* YB<sub>3</sub>O<sub>6</sub> (Ibam, no. 72): DFT-HSE06 theoretical E<sub>gap</sub> 6.9 eV
* Mg<sub>2</sub>Al (Fddd, no. 70): DFT-r2SCAN theoretical E<sub>gap</sub> 0.0 eV